O vacancy holding one H in amorphous In-Hf oxide (In:Hf = 5:1), site-averaged | HSE (remark: a learned potential made the glass; not checked against measurements) | reaction energy per H atom for vacancy filling by H2 gas (negative if favourable), vacancy charge 0 empty and +1 filled, E_F at the conduction band minimum: -0.25 eV | reaction energy per H atom for vacancy filling by H2 gas (negative if favourable), vacancy charge +2 empty and +1 filled, E_F at the conduction band minimum: -0.12 eV
an O vacancy holding one H in amorphous SnO2, mean over sites | HISS (remark: a learned potential made the glass; not checked against measurements) | reaction energy per H atom for vacancy filling by H2 gas (negative if favourable), vacancy charge 0 empty and +1 filled, E_F at the conduction band minimum: -0.46 eV | reaction energy per H atom for vacancy filling by H2 gas (negative if favourable), vacancy charge +2 empty and +1 filled, E_F at the conduction band minimum: -0.30 eV